{"formula": "CsSb4O6Cl", "sg": "P6/mmm", "xc": "rev-vdW-DF2", "ΔH_f [eV atom⁻¹]": -1.4}
{"formula": "Cd3ZnGe4O12", "sg": "R3", "xc": "r2SCAN", "maximum eigenvalue of the hole effective-mass tensor [m0]": 6.25, "VB1–VB2 splitting at the VBM [eV]": 0.16, "minimum interband spacing to the next-higher band over near-edge electron states [eV]": 2.45, "smallest separation ΔE_min to the next band for near-edge hole states [eV]": 0.00, "energy of the lowest opposite-spin conduction state above the conduction band minimum [eV]": 0.00, "depth of the highest opposite-spin valence state below the valence band maximum [eV]": 0.00}
{"formula": "NaSnP", "sg": "R3m", "xc": "r2SCAN", "clamped-ion dielectric permittivity ε(∞)": 8.99}
{"formula": "PaAsO", "sg": "P4/nmm", "xc": "r2SCAN", "computed electronic band gap [eV]": 0.0}
{"formula": "CaIr2Al", "sg": "R-3m", "xc": "r2SCAN", "volume [Å³ per atom]": 17}
{"formula": "LiCu2Sn", "sg": "P6_3/mmc", "xc": "r2SCAN+rVV10", "plasma frequency maximized over polarization directions [eV]": 6.21, "plasma frequency spread Δω_p (max − min) [eV]": 0.18}
{"formula": "Ba3Ga3Ge2TaO14", "sg": "P321", "xc": "r2SCAN", "volume [Å³ per atom]": 15}
{"formula": "β1-NiZn", "sg": "P4/mmm", "xc": "r2SCAN", "hyperbolic bandwidth [eV]": 0.00, "chroma in the L*a*b* color space": 13, "lightness index L*": 80, "red–green coordinate a*": 0.00, "b*": 13, "minimum plasma energy over polarizations [eV]": 5.51}
{"formula": "KSbO2", "sg": "C2/c", "xc": "HSE06", "computed direct band gap [eV]": 3.06, "computed E_g^SOC [eV]": 3.03, "density ρ [g/cm³]": 4.10, "decomposition energy (negative if stable) [meV atom⁻¹]": -34}
{"formula": "LiBiSb2", "sg": "P-3m1", "xc": "PBEsol", "density ρ [g/cm³]": 7.32, "DOS(E_F) [per eV per atom]": 0.44}
{"formula": "PdNbSbO5", "sg": "Pm", "xc": "r2SCAN+rVV10", "magnetization M [μB/atom]": 0.0}
{"formula": "Ag2SrSiSe4", "sg": "I222", "xc": "r2SCAN+rVV10", "maximum eigenvalue of the hole effective-mass tensor [m0]": 0.66, "VB1–VB2 splitting at the VBM [eV]": 1.82, "minimum interband spacing to the next-higher band over near-edge electron states [eV]": 1.50, "smallest separation ΔE_min to the next band for near-edge hole states [eV]": 1.70, "n-type Fermi surface complexity factor N_v*K*": 1.1}